First-principles data

bare θ-TaN(0001), ending in Ta, surface Ta atom (bonded to 3 N, and to O of the adsorbate; level with the adsorbate-free surface's top heavy atom; one of 3 alike) beside reacted iPrOH (split into C3H7O (on Ta) and H (on Ta)), coverage 1.12 per nm²
functional: PBEsol ΔSCF on r2SCAN+rVV10 geometries
remark: its lab check passed, but had no case like this; the surface is metastable, as it has a lower form; other products may be lower
core-level Ta 4f7/2 binding-energy shift (relative to the substrate's own line): -0.46 eV

a-Ta2O5 (4.7 OH/nm²), Ta atom (in C8H19N2Ta; bonded to 2 N, and to 2 O of the surface) of the adsorbed product of the step O-H* + O-Ta(NtBu)(NEt2)2* → (O)2Ta(NtBu)(NEt2)* + HNEt2 (earlier: Ta(NtBu)(NEt2)3 binds at O-H and loses NEt2 as HNEt2), at a coverage of 0.79/nm²
functional: PBEsol ΔSCF on r2SCAN+rVV10 geometries
remark: not checked against measurements; one small patch, and a learned potential made the glass; the surface is metastable, as it has a lower form; the product may have lower forms; less sure for a transition metal in a compound
core-level Ta 4f7/2 binding-energy shift (relative to Ta bonded to 4 N in gaseous Ta(NtBu)(NEt2)3): 0.11 eV

α-cristobalite SiO2(101) with 4.9 single silanols per nm², Ta atom (in C8H23N4Ta; bonded to 4 N, and to O of the surface) of the adsorbed product of the step O-Ta(NMe2)4* + H → O-Ta(NMe2)3(NMeCH2)* + H2 (earlier: Ta(NMe2)5 binds at O-H and loses NMe2 as HNMe2), coverage 0.61 per nm²
functional: HSE06 ΔSCF on r2SCAN+rVV10 geometries
remark: not checked against measurements; the product may have lower forms; less sure for a transition metal in a compound
core-level Ta 4f7/2 binding-energy shift (relative to Ta bonded to 5 N in gaseous Ta(NMe2)5): 0.24 eV

amorphous InGaZnO4 with 6.9 OH per nm², Ta atom (in C6H19N3OTa; bonded to O and 3 N, and to 2 O of the surface) of the adsorbed product of the step O-Ta(NMe2)4* + H2O → O-Ta(NMe2)3(OH)* + HNMe2 (earlier: Ta(NMe2)5 binds at O-H and loses NMe2 as HNMe2), coverage 0.86 per nm²
functional: PBEsol ΔSCF on r2SCAN+rVV10 geometries
remark: not checked against measurements; one small patch, and a learned potential made the glass; the surface is metastable, as it has a lower form; the product may have lower forms; less sure for a transition metal in a compound
core-level Ta 4f7/2 binding-energy shift (relative to Ta bonded to 5 N in gaseous Ta(NMe2)5): 0.67 eV